Simulation summary

the Wannier-Mott model (on r²SCAN's masses and permittivity) gives defect chalcopyrite HgGa2S4 (space group I-4) an effective Bohr radius of the Mott-Wannier exciton of 21.9 Å and an Eb (Wannier-Mott) of 0.054 eV.
the Wannier-Mott model (on r²SCAN's masses and permittivity) gives orthorhombic BaCu2SnTe4 (space group Ama2) an effective Bohr radius of the Mott-Wannier exciton of 22.3 Å and an Eb (Wannier-Mott) of 0.029 eV.
the Wannier-Mott model (on r²SCAN's masses and permittivity) predicts that monoclinic InTeBr (space group P2_1/c) has an effective Bohr radius of the Mott-Wannier exciton of 13.6 Å and an Eb (Wannier-Mott) of 0.092 eV.
the Wannier-Mott model (on r²SCAN's masses and permittivity) predicts that 2H-WS2 (space group P63/mmc) has an effective Bohr radius of the Mott-Wannier exciton of 16.7 Å and an Eb (Wannier-Mott) of 0.043 eV.
the Wannier-Mott model (on r²SCAN's masses and permittivity) gives sphalerite-type CdTe an effective Bohr radius of the Mott-Wannier exciton of 63.3 Å and an Eb (Wannier-Mott) of 0.015 eV.
the Wannier-Mott model (on r²SCAN's masses and permittivity) gives triclinic MgMo3SeS3 (space group P1) an effective Bohr radius of the Mott-Wannier exciton of 10.0 Å and an Eb (Wannier-Mott) of 0.063 eV.
the Wannier-Mott model (on r²SCAN's masses and permittivity) predicts that 2H-MoS2 (space group P6_3/mmc) has an effective Bohr radius of the Mott-Wannier exciton of 12.9 Å and an Eb (Wannier-Mott) of 0.052 eV.